DFT results

Task: estimate the r2SCAN molecular dynamics result for the recoil ejection of O from the surface of mixed NH$_2$/OH/NH-terminated a-Si$_2$N$_2$O (1.7, 3.4 and 3.4 per nm² respectively) (kick along the outward normal to the O atom, which has 2 O-Si bonds to the surface and lies 2.79 Å below the highest atom, 1.18 nm² cell at 0 K, one trajectory after a recoil of 17.06 eV) (remark: a learned potential made the glass).
Answer: pull-back force on O at 3.79 fs 3.84 eV/Å, pull-back force on O at 7.83 fs 8.67 eV/Å, pull-back force on O at 11.72 fs 10.31 eV/Å, pull-back force on O at 17.81 fs 4.77 eV/Å, pull-back force on O at 25.45 fs 1.40 eV/Å and pull-back force on O at 33.88 fs 0.98 eV/Å

Q: What does r2SCAN molecular dynamics give for the recoil ejection of O from the surface of fluorinated (-111)-oriented surface of monoclinic-phase HfO$_2$ with fluorine at 18.3 atoms per square nanometre (kick along the outward normal to the O atom, which has 4 O-Hf bonds to the surface and lies 2.94 Å below the highest atom, 1.31 nm² cell at 0 K, one trajectory after a recoil of 18.95 eV)?
A: The pull-back force on O at 3.61 fs is 5.48 eV/Å, the pull-back force on O at 7.53 fs is 10.58 eV/Å, the pull-back force on O at 11.42 fs is 9.85 eV/Å, the pull-back force on O at 17.45 fs is 5.05 eV/Å, the pull-back force on O at 24.92 fs is 2.60 eV/Å and the pull-back force on O at 35.44 fs is 1.69 eV/Å.